* LiSc2Ti2N5 [P41, No. 76]: DFT-r2SCAN total magnetic moment per atom 0.00 μ_B/atom
* ordered Hf0.5Zr0.5NI0.5Br0.5 [Pm, No. 6]: HSEsol total magnetic moment per atom 0.00 μ_B/atom
* MgHfNb6O11 [P21/m, No. 11]: r²SCAN0 ρ_calc 6.41 g/cm^3, formation energy ΔE_cp relative to the most competing phases 94 meV atom⁻¹
* LaAgSb2 [P4/nmm], (112) surface: r²SCAN+rVV10 γ_surf 0.94 J/m²